- fcc Cu(110) with 8.3 H atoms per nm², deposited at random and annealed, mean of 2 samples, 108 Å² surface cell: DFT-r2SCAN (remark: the samples are probably one ordered structure) average Cu–H bond length between deposited atoms and the substrate 1.73 Å